Computed values

yttrium and niobium co-doped ZrO2, monoclinic P21/c polymorph, 12.5% and 12.5% of cation sites respectively, fully relaxed Zr24Y4Nb4O64 supercell, one special quasi-random structure by r2SCAN+rVV10 (remark: not checked against measurements) → polycrystalline bulk modulus in the Hill approximation 147 GPa, polycrystalline shear modulus in the Hill approximation 86 GPa
amorphous 1:3:6 indium-gallium-zinc oxide, O atom (bonded to 2 Ga and 1 Zn at 1.83 to 1.91 Å), sample 1, generated by quenching, no defect introduced by r2SCAN meta-GGA (remark: such values missed their lab check; a learned potential made the glass) → ¹⁷O QCC (C_Q) 4.71 MHz, η (EFG) 0.42
Σ83 (119)[1-10] symmetric tilt grain boundary in rock-salt TiC by r2SCAN meta-GGA (remark: not checked against measurements; a lower structure may exist) → W_sep (to plain, relaxed crystal faces) 3.06 J/m2
gas-phase DEA reaction SiH(OH)2 + e⁻ → Si(OH)2 + H⁻ by B2GP-PLYP-D3(BJ)//ωB97X-D3(BJ) (remark: not checked against measurements) → minimum energy thermochemically required for the reaction at 0 K 1.20 eV
the reaction 13/4 IrSi(s) + [IrCl3]2(g) → 7/4 Ir3Si(s) + 3/2 SiCl4(g) by optB88-vdW//rev-vdW-DF2 (remark: this method missed its lab check, putting depositions too far uphill) → E_elec(products) − E_elec(reactants) -6.25 eV, reaction free energy at 200 °C with each gas at 1 bar -6.40 eV, reaction free energy at 300 °C with each gas at 1 bar -6.43 eV, reaction free energy at 400 °C with each gas at 1 bar -6.46 eV
YHg (space group Pm-3m) by RPBE → a 3.769 Å [experimental value: a = 3.677 Å (CsCl type)]
bare W(110), ordered monolayer of the phosphonic acid C4H11O3P (R-PO(OH)2 → RPO3H* + ½ H2, R = butyl), 4.72 molecules per nm², 1 per cell by rev-vdW-DF2 (remark: not checked against measurements) → monolayer formation energy per molecule from the uncoated substrate and the vapor (negative values favorable) -3.10 eV, SAM formation energy per area vs the unfunctionalized surface and gas-phase precursor (favorable when negative) -14.6 eV/nm², surface work function prior to functionalisation 5.09 eV
vapor-phase Si2H6 addition to MoO2F2 producing Mo(SiH3O)2F2 by PW6B95-D3(BJ)//ωB97X-D3(BJ) (remark: not checked against measurements) → heat of reaction ΔH at 298 K -130.5 kJ mol⁻¹
isolated neutral As–Y diatomic system, putative electronic ground state by scalar-relativistic r2SCAN → highest occupied molecular orbital energy at a separation of 0.7 Å -4.41 eV, highest occupied molecular orbital energy at a separation of 0.8 Å -4.01 eV, highest occupied molecular orbital energy at a separation of 0.9 Å -3.48 eV, highest occupied molecular orbital energy at a separation of 1 Å -2.94 eV, highest occupied molecular orbital energy at a separation of 1.1 Å -2.47 eV, highest occupied molecular orbital energy at a separation of 1.2 Å -3.38 eV
OH-functionalized amorphous SiO2 at 4.1 OH/nm², etch step (*O)2SiF2 + FNO(g) → (*O)SiF3 + *ONO (FNO breaking the Si-O back bond; once the site has reacted with 1 HF), cleavage of the 1.61 Å bond of the Si initially coordinated by F at 1.57 and 1.58 Å and O at 1.60 and 1.61 Å, cell area 1.45 nm² by HSE06-D3(BJ)//r2SCAN+rVV10 (remark: not checked against measurements; one patch of a glass that a learned potential made; one site of one small amorphous model; the surface is metastable, as it has a lower form) → energy of adsorption before reaction (negative = favourable) -0.43 eV, reaction energy from separated reactants to product -0.37 eV, reaction energy ΔE at the best site identified (product minus isolated reactants) -0.53 eV
Ru (0001), bare, (1-ethyl-1,4-cyclohexadiene)(ethylbenzene)ruthenium adsorbed on a full inhibitor layer of acetylacetone (enol) (bound by Hacac → C5H7O2* + ½ H2; 2.5 per nm²), less one molecule per cell,, 10 Pa gas pressure, 1.57 nm² cell by transition-state theory on rev-vdW-DF2//r2SCAN+rVV10 (remark: not checked against measurements; with estimated vibrations) → common logarithm of the fraction of sites occupied by the intact molecule at equilibrium at 250 °C, disregarding reactions -6.2
gaseous SiH2F2, name: difluorosilane by r2SCAN-D4//ωB97X-D3(BJ) (remark: this method's mean absolute error is over its lab check's limit; the ion is at best metastable) → EA_ad -0.64 eV